DFT results

cubic Y2O3 in #206, Pd_i / hybrid DFT (HSE06) (remark: further charges may be stable) / transition level above valence band (+1/0) 2.90 eV / transition level below conduction band (+1/0) 2.76 eV / transition level above valence band (0/-2) 5.28 eV / transition level below conduction band (0/-2) 0.38 eV